DFT results

PbSSeSn (R-3m, No. 166), (10-10) surface, 6.0 Å film / HSE06 hybrid DFT / calculated smallest direct gap: 1.190 eV
BaSe3Si (C2/m, No. 12), (0 0 1) surface, 10.7 Å film / rev-vdW-DF2 / calculated smallest direct gap: 2.321 eV
Mg2O3Zn (Cmc2_1, No. 36) / HSEsol / calculated smallest direct gap: 4.147 eV
AsB2P (I-42d, No. 122), (1 1 0) surface, 6.6 Å film / HISS / calculated smallest direct gap: 2.244 eV